{"formula": "ScAl", "sg": "Pm-3m", "case": "Re migration by the vacancy mechanism, starting from Re on Sc's site and a vacancy of Sc, whose lowest pair has Re moved to Al's site", "xc": "DFT (r2SCAN)", "remark": "not checked against measurements; activation energies built on it missed their lab check", "3D migration barrier [eV]": 2.21, "highest saddle-point energy for solute jumps, relative to the most stable solute–vacancy pair [eV]": 2.21}
{"formula": "cubic SrTiO3 (Pm-3m) with Ce at 6.25% of the Sr positions and a dopant density of 1.0 × 10²¹ /cm³", "case": "regularly spaced neutral dopants, constrained to the pristine r2SCAN cell", "xc": "DFT (r2SCAN)", "remark": "not checked against measurements; forms that distort the whole host were lower", "⟨Δa/a⟩ expected on full cell relaxation [%]": 0.011, "fractional lattice constant change divided by dopant number density [Å³]": 0.10, "calculated band gap change due to dopant-induced lattice strain alone [eV]": -0.001}
{"formula": "reaction Ir(MeCp)(cod)* + O* → Ir(cyclo[CCH2CH2CHCHCH2CH2CH])(MeCp)* + OH* on Ir(111)", "case": "cod: 1,5-cyclooctadiene", "xc": "harmonic transition-state theory on r2SCAN+rVV10//rev-vdW-DF2", "remark": "the same calculation in rev-vdW-DF2 missed its lab check on barriers; an adsorbate's ring lies on the surface, and has nearly left its metal; a lower path, on which other bonds change too, may exist", "log10(k_rev/s⁻¹) at 300 °C, per site at unit coverages": -17.9}
{"formula": "amorphous indium gallium zinc oxide with an atomic ratio of In:Ga:Zn = 1:4:1", "case": "O atom (neighbours Ga at 1.84 Å (which has 4 O), Ga at 1.90 Å (5 O), Ga at 1.91 Å (3 O); 2.96 Å from the defect) at an O vacancy (charge 0; the missing O was bonded to 1 In and 2 Ga; nearest metals Ga at 1.3 Å, Ga at 1.7 Å, In at 2.5 Å, Ga at 3.1 Å and Ga at 3.4 Å), 1 eV broadening applied, energy calibrant: measured ZnO peak", "xc": "LAK with a full core hole on r2SCAN geometries", "remark": "not checked against measurements; a learned potential made the glass", "O K-edge absorption intensity at the top of peak 1 of 2 (as a cross section) [Mb]": 1.07, "σ_abs at O K-edge peak 2 of 2 [Mb]": 0.96}